Q: What does HISS give for a (11-20) slab of AgAsO3 (R-3) (film thickness 9.8 Å)?
A: The computed VBM–CBM gap is 3.46 eV.

Task: estimate the AM05 result for Cl6Cs2Th (Fm-3m).
Answer: computed widest DOS gap near the Fermi level EF 4.884 eV and computed occupied-unoccupied gap 4.884 eV

Task: estimate the WC result for Ba2CuO4 (I4/mmm).
Answer: atomic volume 14.7 A^3/atom

Task: estimate the DFT (PBEsol) result for the (110) surface of Ag9Cu (P4/mmm) (6.1 Å film).
Answer: work function 4.53 eV

Q: What does HSE06 hybrid DFT give for MoS3Te9W5 (Cm) (dopants far apart)?
A: The computed widest DOS gap near the Fermi level EF is 0.436 eV and the computed occupied-unoccupied gap is 0.436 eV.

Task: estimate the r2SCAN meta-GGA result for a tin substitutional on titanium (site 1 of 2) in C2OTi3 (C2/m) (1 out of 18).
Answer: substitution energy E_sub 6.21 eV

Task: estimate the r2SCAN meta-GGA result for a sheet of V2MnBr6 (C2/m) (1 layer) (remark: not the ground state).
Answer: EA 3.66 eV

Task: estimate the DFT-LDA result for TiCo (Cmcm).
Answer: N(E) within ~0.2 eV of EF 0.586 states/eV per atom

Task: estimate the r2SCAN meta-GGA result for a neutral barium vacancy (8-fold site) in Ba2Se4Si (Ama2) (cell size N_atoms = 28) (remark: doubtful: a label or description may not fit the structure that was computed).
Answer: average outward movement of the atoms coordinating the defect site -0.045 angstrom and maximum host-atom displacement 0.498 angstrom

Task: estimate the r²SCAN+rVV10 result for a selenium substitutional on ruthenium in FeSi-type RuSi (1 out of 16).
Answer: substitution energy E_sub 4.27 eV

Q: What does DFT (PBEsol) give for Ag substituting for In (site 1 of 4) in CaY2In9 (P4/mmm) (1 in 18)?
A: The substitution energy E_sub is 0.16 eV.

Task: estimate the HSE06 hybrid DFT result for Pb4S2Se3Sn2Te (Amm2) (remark: doubtful: the cell and its end members may not have kept one structure).
Answer: ΔE_mix vs. I4/mmm Pb2SnSSe2 and I4/mmm Pb2SnSTe2 7.708 meV/atom

Q: What does HSE12 give for a (110) slab of Rh2Sn (Pnma) (film thickness 5.0 Å)?
A: The work function is 4.41 eV.

Task: estimate the HSE06 hybrid DFT result for neutral copper at an interstitial site in AgCaF3 (R3c) (cell size N_atoms = 30) (remark: doubtful: a missing or small moment may come from starting with too little spin, or none).
Answer: computed widest DOS gap near the Fermi level EF 2.584 eV and computed occupied-unoccupied gap 0.000 eV

Task: estimate the MACE-MPA-0 (machine-learned potential) result for AlO6TaZr (P42nm).
Answer: min. optical phonon freq. at Γ (imag. as negative) 59.46 cm-1

Q: What does HSE06 hybrid DFT give for a neutral niobium vacancy in ordered Ta0.8Nb0.2 (I4/m) (cell size N_atoms = 25)?
A: The N(E) within ~0.4 eV of EF is 1.012 states/eV per atom.